[B3LYP] barium lanthanum zinc sulfide (BaLa₂ZnS₅) (I4/mcm, tetragonal): calculated smallest valence-to-conduction band gap at the same k-point = 2.833 eV
[HSE06] SnGeSSe (R3m, rhombohedral), P = 1.5 GPa: calculated smallest valence-to-conduction band gap at the same k-point = 0.399 eV
[DD-r2SCANH] AuPS₂ (Pm, monoclinic), +2% (100) biaxial strain, out-of-plane dimension fixed: calculated smallest valence-to-conduction band gap at the same k-point = 1.854 eV
[DD-RSH-CAM] BaCa2S3 (Immm): calculated smallest valence-to-conduction band gap at the same k-point = 3.491 eV
[B1WC] InGaP2 (Cmmm): calculated smallest valence-to-conduction band gap at the same k-point = 1.826 eV [expt.: Ga0.5In0.5P (alloy, F-43m): band gap = 1.9 eV (298 K, direct, random alloy (disordered Ga/In))]
[optPBE-vdW] Ge₃Si₁₁ (R3m, rhombohedral), uniaxial [11̄00] strain of +0.8%: calculated smallest valence-to-conduction band gap at the same k-point = 1.194 eV
[PBEsol] rubidium gold bromide (Rb₂AuBr) (Fm3̄m, cubic): calculated smallest valence-to-conduction band gap at the same k-point = 3.138 eV
[PBE0] In₆GaP₃As₄ (R3m, rhombohedral): calculated smallest valence-to-conduction band gap at the same k-point = 1.276 eV
[HSE06] SrAl₂S₄ (strontium thioaluminate) (I422, tetragonal), biaxial ε∥ = -0.8%, (110) plane: calculated smallest valence-to-conduction band gap at the same k-point = 4.979 eV, strain-induced change in total energy = 0.919 meV atom⁻¹, half-trace of the in-plane stress tensor (compression negative) = -0.786 GPa
[HISS+SOC] AgCu2SbSe4 (I-42m), on the lattice of AgCu2PSe4: calculated smallest valence-to-conduction band gap at the same k-point = 0.764 eV
[HSE06] PbZnSSe (P3m1, trigonal): calculated smallest valence-to-conduction band gap at the same k-point = 2.020 eV
[LDA] magnesium cadmium zinc oxide (Mg₂CdZnO₄) (R3̄m, rhombohedral), uniaxial [0001] strain of +3%: calculated smallest valence-to-conduction band gap at the same k-point = 1.597 eV
[rev-vdW-DF2] 3R-tungsten(IV) sulfide, uniaxial [11̄00] strain of +1.2%: calculated smallest valence-to-conduction band gap at the same k-point = 1.803 eV [expt.: unstrained WS2 (3R, R3m): smallest direct gap = 2.06 eV (77 K, A exciton transition energy, exciton binding not added)]
[HSE06] HgAlSeBr (Cm, monoclinic): calculated smallest valence-to-conduction band gap at the same k-point = 3.255 eV
[HSE12s] RaAuTeF (P4/nmm, tetragonal): calculated smallest valence-to-conduction band gap at the same k-point = 1.364 eV, directionally averaged hole effective mass (harmonic mean) = 0.395 m₀
[TASK] InAl₃As₂Sb₂ (R3m, rhombohedral), with the lattice vectors of InAl₃P₂Sb₂: calculated smallest valence-to-conduction band gap at the same k-point = 1.700 eV